Computed values

diamond cubic Si, Rh$_{\mathrm{Si}}$, charge 0, spin 1/2, about C3v symmetry, nucleus: Si with 4 Si at 2.35 to 2.36 Å, 3.79 Å from the atom with the most spin, mean of 3 alike
functional: PBEsol on HSE06 geometries
remark: sensitive to the k-mesh; the isotropic part lacks core polarization
isotropic ²⁹Si hyperfine coupling a: -22.9 MHz
axial ²⁹Si hyperfine coupling b (A∥ = a + 2b): -3.17 MHz

4H-SiC in P63mc, O on C's site next to interstitial O, 4H polytype, charge +1, spin 1/2, on the hexagonal site of C, about Cs symmetry, nucleus: Si with 4 C at 1.88 to 1.90 Å, 3.05 Å from the atom with the most spin, mean of 2 alike
functional: PBEsol on HSE06 geometries
remark: this charge is never the stable one; the isotropic part lacks core polarization
isotropic ²⁹Si hyperfine coupling a: -22.9 MHz
axial ²⁹Si hyperfine coupling b (A∥ = a + 2b): -0.79 MHz